{"compound": "orthorhombic Au2Ag3", "space_group": "No. 71", "system": "+1.8% [010]/[100] shear strain", "method": "r²SCAN", "average nearest-neighbor distance [Å]": 2.880, "shortest Ag–X distance (X in the first shell) [Å]": 2.880, "longest Ag bond length in the first coordination shell [Å]": 2.939}
{"compound": "rhombohedral LiLaTi2O6", "space_group": "No. 146", "method": "r2SCAN+rVV10", "mh* (harmonic average over directions) [mₑ]": 2.896}
{"compound": "orthorhombic Mg5MnPt6", "space_group": "No. 71", "method": "SevenNet-0 (machine-learned potential)", "remark": "not the ground state", "Hill shear modulus [GPa]": 41.66, "polycrystalline Young's modulus (Hill) [GPa]": 113.7, "Poisson's ratio νH in the Hill approximation": 0.365, "polycrystalline longitudinal sound velocity [km/s]": 4.059, "vt (polycrystal) [km/s]": 1.872, "θD^el [K]": 250.9}
{"compound": "rhombohedral CoRh3Bi4S4", "space_group": "No. 146", "method": "HSE", "average electron effective mass [mₑ]": 2.03}
{"compound": "orthorhombic Ba2CuO3", "space_group": "No. 71", "system": "+2.4% strain along [010], no Poisson relaxation", "method": "SCAN+rVV10", "DOS within ~0.2 eV of EF [states/eV per atom]": 0.117}
{"compound": "tetragonal Al5PtNi2", "space_group": "No. 139", "method": "PET-OMat-S (machine-learned potential)", "remark": "without LO-TO splitting", "top zone-centre optical mode [cm-1]": 369}
{"compound": "hexagonal BiF3", "space_group": "No. 194", "method": "r2SCANh", "theoretical band gap Eg [eV]": 6.67}
{"compound": "cubic Mg6GeO8", "space_group": "No. 225", "system": "-0.8% (001) biaxial strain", "method": "HSE", "D_calc [g cm⁻³]": 3.953, "average nearest-neighbor distance [Å]": 1.995, "shortest Mg–X distance (X in the first shell) [Å]": 2.078, "longest Mg bond length in the first coordination shell [Å]": 2.114, "strain along the (001) plane normal [%]": 0.555}